crystal	symmetry	case	theory	substitution energy [eV]
monoclinic CaY2Au2CuIn3	Cm	Li_Au, 1 out of 6	r²SCAN	1.61